Compound & Symmetry & Method & Hyperbolic bandwidth [eV] & Mean imaginary part of the interband dielectric function from 800 to 2500 nm \\
\hline
Mg$_3$Cu$_8$In & P3m1, no. 156 & DFT-r2SCAN & 0.00 & 57 \\